First-principles data

When a Mo interstitial defect in cubic Zn₄SeS₃ (space group P4̄3m) (an ordered alloy) is calculated with r2SCAN meta-GGA, the molybdenum Bader net charge at a total defect charge of +3 is 1.28 e, the molybdenum Bader net charge at a total defect charge of +2 is 0.99 e, the molybdenum Bader net charge at a total defect charge of +1 is 0.72 e, the molybdenum Bader net charge at a total defect charge of 0 is 0.49 e and the molybdenum Bader net charge at a total defect charge of -1 is 0.61 e.